Computed values

Calculations on Nb2SbO6F (Imma) with HSE06 with spin-orbit coupling where it matters, over all directions yield a m_e* of 0.66 m0.